First-principles data

amorphous oxide of In and Ga in the atomic ratio 1:5, O atom (bonded to 2 In and 1 Ga; 3.92 Å from the defect) at an O vacancy (charge +2; the missing O was bonded to 2 In and 2 Ga; nearest metals Ga at 1.7 Å, Ga at 2.2 Å, In at 2.5 Å, In at 2.9 Å and Ga at 3.1 Å) / LAK on r²SCAN geometries (remark: such values missed their lab check; a learned potential made the glass; includes a lasting rearrangement of the glass) / ¹⁷O C_Q 3.61 MHz